Calculated properties

compound & case & method & remark & result \\
\hline
(101) surface of α-cristobalite SiO$_2$ with 4.9 Q³ silanols per nm² & reaction O-SiMe2Cl* + H2O → O-SiMe2(OH)* + HCl (co-reactant's ligand exchange; following O-H* + SiMe2Cl2 → O-SiMe2Cl* + HCl; the grafted Si is bonded to one O of the surface), 1.63 nm² surface cell & transition-state theory on HSE06-D3(BJ)//r2SCAN+rVV10 with a ωB97M-V cluster correction & r2SCAN+rVV10 missed its lab check on barriers; a higher saddle may lie on the way & log10 of the rate constant (s⁻¹) for reaction from the adsorbed state at 300 °C 1.3; log10 of the rate constant (s⁻¹) for reaction from the adsorbed state at 400 °C 2.7 \\
H-passivated Ge(001)-(2×1) with −1.5% biaxial in-plane strain & reaction H* + H* → H2(g) (recombinative desorption) at neighbouring atoms of two dimers in one row (Ge-H and Ge-H), surface cell area 2.48 nm² & transition-state theory on RPBE//r2SCAN+rVV10 & r2SCAN+rVV10 missed its lab check on barriers & log10 of the rate constant in s⁻¹ at 300 °C 2.8; log10 of the rate constant in s⁻¹ at 400 °C 4.5; log10 of the rate constant in s⁻¹ at 500 °C 5.8 \\
Si(001) 2×1 surface without co-adsorbates & reaction Si2H5* → SiH(SiH3)* + H* (decomposition of an adsorbed fragment; the group's H moves to a surface Si atom that is two bonds from its site, and its Si atom bonds to a surface Si atom that is two bonds from its site) at the two atoms of one dimer (Si-Si2H5 and Si-H), surface cell area 2.36 nm² & transition-state theory on RPBE//r2SCAN+rVV10 & r2SCAN+rVV10 missed its lab check on barriers; a bare dimer is flat rather than buckled in some state; a lower path may exist; other bonds change too; the reference surface relaxed to a lower form & log10 of the rate constant in s⁻¹ at 400 °C 6.3 \\
β-Si3N4(0001) with 6.0 NH2 and 6.0 NH per nm² & reaction N-H* + ScCp3 → N-Sc(C5H5)2* + CpH (first ligand exchange), 1.50 nm² cell & transition-state theory on HSE06-D3(BJ)//r2SCAN+rVV10 & r2SCAN+rVV10 missed its lab check on barriers & log10 of the rate constant (s⁻¹) for reaction from the adsorbed state at 100 °C -7.4; log10 of the rate constant (s⁻¹) for reaction from the adsorbed state at 200 °C -3.2; log10 of the rate constant (s⁻¹) for reaction from the adsorbed state at 300 °C -0.4; log10 of the rate constant (s⁻¹) for reaction from the adsorbed state at 400 °C 1.6 \\
OH-terminated amorphous HfO$_2$ (6.7 OH/nm²) & reaction O-AlMe2* + H2O → O-AlMe(OH)* + CH4 (co-reactant's ligand exchange; following O-H* + AlMe3 → O-AlMe2* + CH4; the grafted Al is bonded to one O and one OH of the surface), surface cell area 1.19 nm² & transition-state theory on r2SCAN+rVV10 & this method missed its lab check on barriers; a higher saddle may lie on the way; one patch of a glass that a learned potential made; the barrier may be largely the molecule's release from another site & log10 of the rate constant in s⁻¹ from the adsorbed state at 300 °C 4.9; log10 of the rate constant in s⁻¹ from the adsorbed state at 400 °C 6.1 \\
otherwise H-passivated Ge(001)-2×1 surface & reaction CH3* + H* → CH4(g) (recombinative desorption) at neighbouring atoms of two dimers in one row (Ge-CH3 and Sn-H), surface cell area 2.56 nm² & transition-state theory on HSE06-D3(BJ)//r2SCAN+rVV10 with a ωB97M-V cluster correction & r2SCAN+rVV10 missed its lab check on barriers & log10 of the rate constant in s⁻¹ at 300 °C -10.0; log10 of the rate constant in s⁻¹ at 400 °C -6.5; log10 of the rate constant in s⁻¹ at 500 °C -4.0 \\
amorphous Si$_2$N$_2$O surface bearing 1.7 NH$_2$ groups, 3.4 OH groups and 3.4 NH groups per square nanometer & etch step (*N)(*O)2Si(NH2) + HCl(g) → (*O)2SiCl(NH2) + *NH (HCl breaking the Si-N back bond), at the silicon atom that originally has 1.63 and 1.64 Å Si-O bonds and 1.71 and 1.72 Å Si-N bonds, losing the 1.72 Å bond, 1.18 nm² per cell & transition-state theory on RPBE//r2SCAN+rVV10 & r2SCAN+rVV10 missed its lab check on barriers; a proton is already shared or passed in the adsorbed state; its edge-sharing tetrahedra may be unusually reactive; one patch of a glass that a learned potential made; one site of one small amorphous model; the surface is metastable, as it has a lower form & log10 of the rate constant in s⁻¹ for reaction from the adsorbed state at 25 °C -11.9; log10 of the rate constant in s⁻¹ for reaction from the adsorbed state at 250 °C -1.2 \\